Simulation summary

Q: What does r2SCAN+rVV10 give for BaSb2Se4 (space group Cmcm)?
A: The m*_DOS (electrons) is 0.31 m0, the effective density of states in the conduction band at room temperature is 4.4e+18 per cm³, the energy of the next conduction band above the lowest one is 0.09 eV, the valence-band hole effective mass is 0.53 m0, the density-of-states mass m_d* for holes is 0.97 m0 and the N_v at room temperature is 2.4e+19 per cm³.

Q: What does r2SCAN+U give for Sr2FeAl3O8 (space group No. 4)?
A: The m*_DOS (electrons) is 27 m0, the effective density of states in the conduction band at room temperature is 3.5e+21 per cm³, the spacing of the two lowest conduction bands in the spin channel of the CBM is 0.11 eV, the valence-band hole effective mass is 33 m0, the density-of-states mass m_d* for holes is 14 m0 and the N_v at room temperature is 1.3e+21 per cm³.